formula  space group  functional  result
AgIn5Te8  P-42m  r²SCAN+rVV10 shifted to the HSE06 gap  refractive index extrapolated to infinite wavelength 3.02; high-frequency dielectric constant ε∞ 9.13; n at 589 nm 3.50; Δn (long-wavelength limit) 0.048; birefringence value (Δn) at λ = 589 nm 0.300; threshold energy for direct absorption of 1 per micrometer 1.19 eV
Tl2TeSe4  C2/m  r²SCAN+rVV10 shifted to the HSE06 gap  refractive index extrapolated to infinite wavelength 3.63; high-frequency dielectric constant ε∞ 13.2; n at 589 nm 4.12; Δn (long-wavelength limit) 0.406; birefringence value (Δn) at λ = 589 nm 1.165; threshold energy for direct absorption of 1 per micrometer 1.00 eV
RbKCd3O4  Cm  r²SCAN shifted to the HSE06 gap  refractive index extrapolated to infinite wavelength 2.00; high-frequency dielectric constant ε∞ 3.98; n at 589 nm 2.25; Δn (long-wavelength limit) 0.075; birefringence value (Δn) at λ = 589 nm 0.105; threshold energy for direct absorption of 1 per micrometer 1.78 eV
ottemannite Sn2S3  Pnma  r²SCAN+rVV10 shifted to the HSE06 gap  refractive index extrapolated to infinite wavelength 2.94; high-frequency dielectric constant ε∞ 8.66; n at 589 nm 3.34; Δn (long-wavelength limit) 0.048; birefringence value (Δn) at λ = 589 nm 0.289; threshold energy for direct absorption of 1 per micrometer 1.39 eV
Mn3Cr2V(PO4)6  P1  r²SCAN+U shifted to the HSE06 gap  refractive index extrapolated to infinite wavelength 2.04; high-frequency dielectric constant ε∞ 4.14; n at 589 nm 2.00; Δn (long-wavelength limit) 0.036; birefringence value (Δn) at λ = 589 nm 0.141; threshold energy for direct absorption of 1 per micrometer 1.44 eV
Cs2NpO4  I4/mmm  r²SCAN shifted to the HSE06 gap  refractive index extrapolated to infinite wavelength 1.94; high-frequency dielectric constant ε∞ 3.77; n at 589 nm 2.00; Δn (long-wavelength limit) 0.000; birefringence value (Δn) at λ = 589 nm 0.028; Abbe number 23
Cs5CoO2Te  P4/mmm  r²SCAN+rVV10 shifted to the HSE06 gap  refractive index extrapolated to infinite wavelength 1.93; high-frequency dielectric constant ε∞ 3.74; n at 589 nm 2.28; Δn (long-wavelength limit) 0.066; birefringence value (Δn) at λ = 589 nm 0.439; threshold energy for direct absorption of 1 per micrometer 1.94 eV
Li4GdUO6  C2  r²SCAN+U shifted to the HSE06 gap  refractive index extrapolated to infinite wavelength 1.92; high-frequency dielectric constant ε∞ 3.69; n at 589 nm 1.96; Δn (long-wavelength limit) 0.104; birefringence value (Δn) at λ = 589 nm 0.113; Abbe number 35
CaZrGeO5  P-1  r²SCAN shifted to the HSE06 gap  refractive index extrapolated to infinite wavelength 1.85; high-frequency dielectric constant ε∞ 3.42; n at 589 nm 1.88; Δn (long-wavelength limit) 0.075; birefringence value (Δn) at λ = 589 nm 0.082; Abbe number 44
CsKSiF6  P312  r²SCAN shifted to the HSE06 gap  refractive index extrapolated to infinite wavelength 1.35; high-frequency dielectric constant ε∞ 1.81; n at 589 nm 1.35; Δn (long-wavelength limit) 0.005; birefringence value (Δn) at λ = 589 nm 0.005; Abbe number 110
NaIrAsO6  P-31c  r²SCAN shifted to the HSE06 gap  refractive index extrapolated to infinite wavelength 2.47; high-frequency dielectric constant ε∞ 6.11; n at 589 nm 3.10; Δn (long-wavelength limit) 0.638; birefringence value (Δn) at λ = 589 nm 1.303; threshold energy for direct absorption of 1 per micrometer 1.68 eV
BaP2TeS8  R-3  r²SCAN shifted to the HSE06 gap  refractive index extrapolated to infinite wavelength 3.08; high-frequency dielectric constant ε∞ 9.47; n at 589 nm 4.47; Δn (long-wavelength limit) 0.100; birefringence value (Δn) at λ = 589 nm 0.381; threshold energy for direct absorption of 1 per micrometer 1.98 eV